DFT results

* As1 Ga1 In4 P4 [Imm2]: MACE-MPA-0 (machine-learned potential) (remark: without LO-TO splitting) top zone-centre optical mode 328 cm-1
* Nb1 O10 Ta2 V1 [P$\bar{4}$m2]: HSE06 hybrid DFT E$_{onset}$ (α = 10 μm⁻¹) 4.563 eV, power reflection coefficient at 589 nm 12.95 %, index of refraction n for 589 nm light 2.124, extinction coefficient at 589 nm 0.000, index of refraction n for 193 nm light 2.393, extinction coefficient at 193 nm 1.115
* MgCoB [P4/nmm]: r2SCAN meta-GGA average DOS within approximately ±0.4 eV of the Fermi level 0.249 states/eV per atom
* O6 Sb1 Sc1 Sr2, film, in (010) orientation,, about 11 Å thick, with S for the outermost O: HISS+SOC ionization potential 7.5 eV
* ScZrIrAg [F-43m], neutral Sc-on-Ag antisite, 32-atom cell, from the pure elements: HSE06 hybrid DFT (remark: doubtful: it includes the strain energy of another functional's geometry) formation energy 0.7 eV
* Al1 Fe2(110) surface [I4$_1$/amd], 7.6 Å film: HISS calculated band-gap energy 0.0 eV
* Ge5 Si8 Sn1 [R3m]: r2SCAN meta-GGA average DOS within approximately ±0.4 eV of the Fermi level 0.075 states/eV per atom
* Bi1 Sb3 Se4 Te2 [Cm], two-dimensional crystal, 3 layers: r2SCAN+D3(BJ) average nearest-neighbor distance 2.825 Å, thickness between the outermost atoms 27.14 Å, mean interlayer spacing ⟨d⟩ 9.956 Å